[r²SCAN] amorphous InGaZnO4 of low density (5.53 g/cm³), O atom (bonded to 2 Ga and 1 Zn at 1.82 to 1.96 Å), defect-free, quenched sample 8 (remark: such values missed their lab check; a learned potential made the glass): electric quadrupole coupling constant C_Q of the O-17 nucleus = 4.31 MHz, electric field gradient asymmetry parameter = 0.71